DFT results

| formula | symmetry | theory | remark | mixing enthalpy with respect to Pm-3m Sr3PbO and Pm-3m Ca3PbO [meV atom⁻¹] |
|---|---|---|---|---|
| CaOPbSr2 | P4/mmm | LAK | doubtful: the cell and its end members may not have kept one structure | 20.85 |